[PBEsol] Fe2Cr3O12 (space group P2_1/c) (remark: not the ground state): largest spin moment on one atom = 3.711 μB
[GW (G0W0@r2SCAN)] Ag2Bi2O2SSe (space group P4mm): computed band gap = 1.05 eV
[r2SCAN] Zr2Rh4NiPd (space group Cmmm): lattice constant a = 7.643 Å, lattice constant b = 7.930 Å, lattice constant c = 3.955 Å, density = 10.52 g/cm³, mean distance to the nearest neighbour = 2.718 Å
[HSE06] RbVBr3 (space group P6_3/mmc): computed band gap = 3.24 eV
[PET-MAD-S 1.6 (machine-learned potential)] GaBN2 (space group P3m1): formation energy = -0.59 eV/atom
[PBE0-1/3] face-centered cubic Rn: computed band gap = 7.35 eV
[PBEsol] TiO2 (space group P63/mmc): formation energy = -2.99 eV/atom; vs lab value: TiO2 (rutile, P42/mnm): formation enthalpy = -945 kJ/mol (298.15 K)
[r2SCAN] BaPbTi2O6 (space group Amm2): computed smallest direct gap = 2.844 eV